| Compound | Space group | System | Method | Remark | Result |
|---|---|---|---|---|---|
| 4H-carborundum | - | Mg substitutional on Si adjacent to a Si-on-C antisite, 4H polytype, charge +1, spin 1/2, on the hexagonal site of Si and the quasi-cubic site of C, about Cs symmetry, nucleus: Si with 4 C at 1.88 to 1.89 Å, 5.0 Å from the atom with the most spin, mean of 2 alike | hybrid DFT (HSE06) | this charge is never the stable one; the isotropic part lacks core polarization | smallest-magnitude principal value of the ²⁹Si hyperfine tensor -11.9 MHz; middle principal silicon-29 HFC value by magnitude -12.5 MHz; ²⁹Si A-tensor eigenvalue of greatest magnitude -19.5 MHz |
| C replacing O near the amorphous SiO2/amorphous InGaZnO4 interface (structural model 2) | - | 3.7 Å deep in a-InGaZnO4, measured from interface 1 | HISS | one site in one model; one charge is only metastable; the glass itself may hold the carrier; includes a wider rearrangement of the stack; an unsure charge correction; the same calculation in HSE06 missed its lab check | (+6/+4) charge transition level above the VBM of amorphous InGaZnO4 3.96 eV |
| vapour-phase ligand metathesis SiH(N(CH3)2)3 + SiH2Cl2 → SiCl(N(CH3)2)3 + SiH3Cl | - | - | PW6B95-D3(BJ)//ωB97X-D3(BJ) | not checked against measurements | 298 K reaction enthalpy -25.6 kJ/mol |
| hafnium(IV) silicate | I41/amd | Sc substitutional on Hf, charge 0, spin 1/2, about C1 symmetry, nucleus: O with 1 Si at 1.67 Å, 1 Hf at 2.16 Å and 1 Sc at 2.71 Å, with the most spin | r²SCAN on HSE06 geometries | a lower, rearranged state exists; in a test radical the isotropic part was over 25% off the all-electron value | ¹⁷O isotropic hyperfine coupling constant -72.0 MHz; axial component of the ¹⁷O hyperfine tensor, (A∥ − A_iso)/2 -84.9 MHz |
| amorphous In-Zn oxide (In:Zn = 1:2) | - | O atom (bonded to 2 In and 2 Zn at 2.08 to 2.20 Å), defect-free, quenched sample 6 | r²SCAN with semicore states | such values missed their lab check; a learned potential made the glass | C_Q(¹⁷O) -2.76 MHz |
| Rh(110) with one Rh atom 5.2 Å below the surface replaced by Pd | - | - | RPBE on rescaled rev-vdW-DF2 geometries | the same calculation in rev-vdW-DF2 missed its lab check on pure metals | substitution energy of Pd for Rh relative to bulk Pd and bulk Rh 0.29 eV |
| hydrogenated amorphous silicon carbonitride (SiCN:H) with 21% H (modelled as Si46N32C26H28) | - | reaction Si-H + HCl → Si-Cl + H2 of one molecule with one Si-H bond, at one 1.49 Å bond picked for a low transition state and for a low product, with the attacked Si bonded to 1 H, 2 N and 1 C, and the leaving H to 1 Si, with the molecule beside it, before it reacts | r²SCAN+rVV10 | the glass is a bond-switching model | Si–H distance for the scissile bond (attacked to departing atom) 1.48 Å; distance of the molecule's chlorine atom from the attacked silicon atom 4.27 Å; separation between the incoming molecule's Cl and the transferred H 1.33 Å; leaving-H to transferred-H distance 3.61 Å |
| monoclinic (P21/c) Hf0.25Zr0.75O2 with Si on 6.25% of the cation sites | - | stress-free, one quasi-random Zr23Hf7Si2O64 cell | r²SCAN+rVV10 | - | effective number of nearest neighbors of Si 4.0; average bond distance of Si to its bonded neighbors 1.668 Å; effective number of nearest neighbors of Zr 6.5; average bond distance of Zr to its bonded neighbors 2.131 Å; effective number of nearest neighbors of Hf 6.6; average bond distance of Hf to its bonded neighbors 2.124 Å |